Computed values

crystal	symmetry	functional	magnetic moment [μB/atom]
Ga₂Cu₂Se₃S	Pm, #6	HSE06	0.00
CuAgTl₂S₂	Pccm, #49	r²SCAN	0.00